PBEsol run on interstitial C at the asymmetric 52.2° grain boundary (3 -4 0)/(2 -11 10) (Σ75) in CsCl-type NiAl, site ranked 3 of 108 from the most stable by a learned potential, 0.81 solute atoms per nm² (remark: not checked against measurements; may depend on the cell's size) finished: segregation energy ΔE_seg from the energetically preferred site in bulk NiAl (negative = attractive) = -1.86 eV